Computed values

compound & case & method & remark & result \\
\hline
thermally driven atomic layer deposition of TiSi2 on TiSi2(111) (C54 phase, Si termination) with the [Ti(N(CH3)2)4] half-cycle followed by the Si2H6 half-cycle & doses: 10 Pa for 2 s then 100 Pa for 10 s, with 5 s purges & a mean-field microkinetic model on optB88-vdW//rev-vdW-DF2 (worse than guessing on published processes) & this model missed its lab check; growth from the precursor alone may be false; the model has no sink for the precursor's carbon, so any that stays limits growth; saturation is unsure, as dense layers rebuild the surface; no growth of TiSi2, with solid SiC favoured; that may be false, as this functional puts deposition too far uphill; the precursor alone deposits more if its residues can form a compound & net Si growth per cycle (200 °C) 0.018 atoms/nm²; net Ti growth per cycle (200 °C) 0.0089 atoms/nm²; net Si growth per cycle (300 °C) 0.00 atoms/nm²; net Ti growth per cycle (300 °C) 0.00 atoms/nm²; net Si growth per cycle (400 °C) 0.00 atoms/nm²; net Ti growth per cycle (400 °C) 0.00 atoms/nm² \\
the gas-phase dissociative ionization e⁻ + BCl2(OH2) → BCl(OH2)⁺ + Cl + 2 e⁻ & - & CCSD(T)//ωB97X-D3(BJ) & not checked against measurements & thermochemical threshold energy at 0 K 11.00 eV \\
Ga-Zn-O in the amorphous phase (Ga:Zn at. ratio 1:1) & O atom (neighbours Ga at 1.83 Å (which has 3 O), Ga at 1.90 Å (4 O), Zn at 2.14 Å (5 O); 2.95 Å from the defect) at an O vacancy (charge +1; the missing O was bonded to 2 Ga and 1 Zn; nearest metals Ga at 1.9 Å, Zn at 1.9 Å, Ga at 2.5 Å, Zn at 3.0 Å and Ga at 3.4 Å) & r2SCAN & not checked against measurements; a learned potential made the glass; this form is never the stable one in HSE06 & isotropic ¹⁷O hyperfine coupling -36.6 MHz; principal ¹⁷O hyperfine value (smallest in size) -22.2 MHz; principal ¹⁷O hyperfine value (middle in size) -22.7 MHz; principal ¹⁷O hyperfine value (largest in size) -64.8 MHz \\
In-Ga-Zn oxide (amorphous, 4:1:1 metal atomic ratio) & O atom (of a hydroxyl; neighbours In at 2.11 Å (which has 5 O), In at 2.15 Å (5 O); H at 0.990 Å; 0.99 Å from the defect) at interstitial H (charge +1; as a hydroxyl; nearest metals In at 2.6 Å, In at 2.6 Å, In at 2.7 Å, In at 3.2 Å and In at 3.5 Å) & r2SCAN with a full core hole & such values missed their lab check; a learned potential made the glass; the structure isn't a minimum in HSE06 & shift of the onset of the O K-edge absorption (relative to the same atom without the defect) 1.68 eV; shift of the centroid of the O K-edge absorption (relative to the same atom without the defect) 1.11 eV \\
bixbyite In2O3 & Sn-for-In substitution adjacent to the F interstitial (Sn_In–F_i), charge 0, on the In site with 6 O at 2.18 Å, atom: Sn with 6 O at 2.01 to 2.11 Å, part of the defect & PBEsol ΔSCF on r2SCAN geometries & such values missed their lab check, which had only other elements & core-level Sn 3d binding-energy shift (relative to Sn on In's site at charge +1) -0.42 eV \\
N in bcc W at the Σ = 3 symmetric tilt boundary, GB plane (111), rotation axis [1-10] & solute coverage of one atom per 0.70 nm² & r2SCAN & not checked against measurements & free-surface segregation energy from an interstitial site in bulk W (negative if bound) (solute at its most stable site on either fracture surface) -3.08 eV \\
free-standing (111) slab of nonpolar orthorhombic (Pbcn) HfO2 with 5 cation layers & reference cell for hkl: 4.9 × 5.7 × 5.2 Å, adsorbate loading per face: 1 HF per 48 Å² & one-shot HSE06 on r2SCAN+rVV10 orbitals and geometries & not checked against measurements & surface energy (mean of both faces, relative to the crystal and free HF at 0 K) 0.5 J/m²; energy relative to the bulk monoclinic (P21/c) phase and free HF at 0 K 230.2 meV per cation; energy of the crystal that it was cut from relative to the bulk monoclinic (P21/c) phase 65.4 meV per cation; energy change from the bare film (per HF taken up, negative if favorable) -2.421 eV \\
perovskite compound KTaO3 & film orientation: (001), biaxial strain: -1%, SG: P4mm & r2SCAN+rVV10 & not checked against measurements & effective coordination number of Ta 6; largest displacement of Ta from its ideal site 0.05 Å; largest displacement of O from its ideal site 0.00 Å \\
reaction Ni(iPr-dad)2* → Ni(CH3CH(CH3)NCHCNCH(CH3)CH3)(iPr-dad)* + H* on Si-terminated NiSi2(111) & iPr-dad: 1,4-diisopropyl-1,4-diazabutadiene & RPBE//rev-vdW-DF2 & - & energy of the transition state relative to the gas-phase reactant 1.68 eV \\
amorphous InGaZnO4 & O atom (bonded to 1 In, 1 Ga and 2 Zn at 1.97 to 2.16 Å), defect-free, quenched sample 7 & LAK on r2SCAN geometries & such values missed their lab check; a learned potential made the glass & quadrupole coupling C_Q of ¹⁷O -1.78 MHz \\
c-BAs & Ni interstitial (Ni_i), charge state 0, 1×10²⁰ defects per cm³ & HSE06 (partly with r2SCAN force constants) + T-matrix and Boltzmann transport & the same calculation in r2SCAN missed its lab check & mean phonon-defect scattering rate from the force-constant change alone (1.5 THz) 0.31 ns⁻¹; mean phonon-defect scattering rate from the force-constant change alone (2 THz) 1.1 ns⁻¹; mean phonon-defect scattering rate from the force-constant change alone (3 THz) 9.9 ns⁻¹; mean phonon-defect scattering rate from the force-constant change alone (4 THz) 69 ns⁻¹; mean phonon-defect scattering rate from the force-constant change alone (6 THz) 38 ns⁻¹; mean phonon-defect scattering rate from the force-constant change alone (8 THz) 59 ns⁻¹ \\
gas-phase reaction CH3CHCHCCH → CH3CCCCH + H2 & - & RPBE//PBE0-D3(BJ) & not checked against measurements & reaction enthalpy at 298 K 135.8 kJ/mol \\